BeGeN2 (P21, No. 4), temperature: 300, carriers: holes, doping: 18 by AMSET in r2SCAN -> Seebeck coefficient at 300 K and a hole concentration of 10¹⁸ cm⁻³ (AMSET) 532 μV/K